First-principles data

Calculations on tetragonal Ag$_2$CuSiSe$_4$ in I$\bar{4}$2m, No. 121 with SevenNet-0 (machine-learned potential) yield a bulk modulus B of 51 GPa.

Calculations on Ta2Nb2MoP5 in P-6m2 (P-6m2 order with 0% unlike pairs) with PET-OMAD-S (machine-learned potential) yield a formation energy of -0.99 eV/atom.

With r2SCAN+SOC, we obtain for tetragonal Ti$_3$Cr$_2$C$_2$N$_3$ in I4mm, No. 107 an average DOS within approximately ±0.2 eV of the Fermi level of 0.247 states/eV per atom, a maximum spin magnetic moment on a single atom of 2.776 Bohr magnetons and a highest atom-resolved orbital moment m$_L$ in absolute value of 0.025 Bohr magnetons.

With PBEsol+D3, we obtain for monoclinic CaPb$_2$O$_5$ in C2/c, No. 15 a V/N of 15.3 Å3/atom.

Calculations on BiN2F5 in Immm (+1.5% biaxial strain in the (100) plane) with HSE06+D3 yield a V/N of 18.9 Å3/atom.

With DFT (r2SCAN), we obtain for cubic VAg$_3$ in Pm$\bar{3}$m, No. 221 a net spin moment of 0.94 Bohr magnetons per atom.

Calculations on tetragonal Sc$_4$Pt$_3$Zn in P4/mmm, No. 123 (-0.8% isotropic strain within the (001) plane) with SG4 (remark: doubtful) yield a strain energy of 1.474 meV atom⁻¹.

With DFT-PBEsol, we obtain for LaN2 in Fm-3m a V/N of 15.9 Å3/atom.

Calculations on rhombohedral Pb$_2$Mg$_2$S$_3$Se in R3m, No. 160 with MACE-MPA-0+D3(BJ) (machine-learned potential) yield a single-crystal elastic constant C44 of 45.07 GPa, a Hill-averaged Poisson ratio of 0.274, an isotropic aggregate V$_P$ of 4.228 km/s, a transverse sound velocity v$_t$ of the polycrystalline aggregate of 2.358 km/s and a Debye temperature from elastic constants of 278.2 K.

With DFT-PBEsol, we obtain for Pb2ZnWO6 in Fm-3m an electron band mass of 1.37 m0.

Calculations on tetragonal Al$_4$AsSb$_3$ in I$\bar{4}$2m, No. 121 with optB88-vdW yield a V/N of 28.3 Å3/atom.

With DFT (r2SCAN), we obtain for rhombohedral YAlCO in R$\bar{3}$m, No. 166 (uniaxial strain ε = -0.8% along [11$\bar{2}$0]) (remark: doubtful) an electron band mass of 0.39 m0.